According to PBEsol, Na2MoF6 (P-31m) (+1.5% biaxial strain in the (10-10) plane) has a mean atomic volume of 13.8 Å³/atom.